Calculated properties

Within BEEF-vdW, a V$_\text{Se}$[0] center in KScSeTe (R3m) (supercell size: 28 atoms, reference: pure elements) (remark: doubtful: it includes the strain energy of another functional's geometry) is found to have a formation energy E$_{f}$ of 4.2 eV. Within MACE-MPA-0 (machine-learned potential), a neutral P-on-In antisite (site 4 of 7) in In7AlPAs7 (Pmm2) (32-atom cell, from the pure elements) is found to have a formation energy E$_{f}$ of 1.9 eV. A Lu$_\text{i}$[0] center in Lu$_{3}$AlO$_{6}$ (R-3) (supercell size: 40 atoms, reference: pure elements) was studied in r2SCAN+D4, where its formation energy E$_{f}$ equals 5.2 eV. A Cu$_\text{i}$[0] center in GeSi$_{13}$ (R3) (28-atom supercell, Si-rich conditions) was studied in PET-OMAD-S (machine-learned potential), where its formation energy E$_{f}$ equals 1.5 eV. A Rh$_\text{In}$[0] center in Ir$_{3}$RhIn$_{4}$ (I4/mmm) (supercell size: 32 atoms, reference: pure elements) was studied in r2SCAN+SOC (remark: doubtful: it includes the strain energy of another functional's geometry), where its formation energy E$_{f}$ equals 1.2 eV. A C$_\text{i}$[0] center in Hf$_{3}$TaN$_{4}$ (Pmm2) (supercell size: 32 atoms, reference: pure elements) was studied in MS-B86bl (remark: doubtful: it includes the strain energy of another functional's geometry), where its formation energy E$_{f}$ equals 4.1 eV. Within DFT (PBEsol), a neutral O interstitial in ScNiNO (Pmmm) (32-atom cell, from the pure elements) is found to have a formation energy E$_{f}$ of 0.3 eV. Within SevenNet-l3i5 (machine-learned potential), a F$_\text{i}$[0] center in PbSn$_{5}$Se$_{6}$ (C2/m) (supercell size: 36 atoms, reference: pure elements) is found to have a formation energy E$_{f}$ of -2.6 eV. A V$_\text{Sn}$[0] center in TiNb$_{2}$Sn (P4$_{2}$/mmc) (supercell size: 32 atoms, reference: pure elements) was studied in DFT (r2SCAN), where its formation energy E$_{f}$ equals 4.4 eV. Within DFT (r2SCAN), a Vac$_\text{V}$[0] center in VSiSb (P4/nmm) (supercell size: 24 atoms, reference: pure elements) is found to have a formation energy E$_{f}$ of 2.5 eV. A P$_\text{Sb}$[0] center in Ga$_{8}$P$_{5}$Sb$_{3}$ (R3) (supercell size: 32 atoms, reference: pure elements) was studied in hybrid DFT (HSE06) (remark: doubtful: it includes the strain energy of another functional's geometry), where its formation energy E$_{f}$ equals -0.6 eV. Within DFT (LDA), a V$_\text{Sc}$[0] center in Mg$_{2}$ScSbO$_{6}$ (R3) (supercell size: 40 atoms, reference: pure elements) (remark: doubtful: it includes the strain energy of another functional's geometry) is found to have a formation energy E$_{f}$ of 14.7 eV. Within PET-OMat-S (machine-learned potential), a Ge$_\text{Sb}$[0] center in Sr$_{5}$Ge$_{2}$Sb (Fmmm) (supercell size: 32 atoms, reference: pure elements) is found to have a formation energy E$_{f}$ of 1.2 eV. A C$_\text{i}$[0] center in SnGe$_{2}$C (P-6m2) (supercell size: 32 atoms, reference: pure elements) was studied in r2SCAN+D3(BJ) (remark: doubtful: it includes the strain energy of another functional's geometry), where its formation energy E$_{f}$ equals 3.3 eV. A V$_\text{Y}$[0] center (site 2 of 2) in Y$_{4}$SnC$_{2}$Bi (P-6m2) (supercell size: 32 atoms, reference: pure elements) was studied in DFT (r2SCAN) (remark: doubtful), where its formation energy E$_{f}$ equals 5.2 eV. Within optPBE-vdW, a N$_\text{i}$[0] center in Hf$_{4}$ZrTiN$_{6}$ (P3) (supercell size: 36 atoms, reference: pure elements) (remark: doubtful: it includes the strain energy of another functional's geometry) is found to have a formation energy E$_{f}$ of 3.0 eV.